With PBEsol+DMFT, we obtain for intermetallic CrMn2Co [Fm-3m] (under biaxial strain of +1.6% in the (110) plane) a largest lasting moment of a d shell in the paramagnet of 1.775 μB, a largest instantaneous moment of a d shell of 2.611 μB and a mass enhancement of the quasiparticles of 3.206.

Calculations on La2MnZnAs2S2 [P-4m2] with PBEsol+DMFT yield a largest lasting moment of a d shell in the paramagnet of 4.609 μB and a largest instantaneous moment of a d shell of 4.655 μB.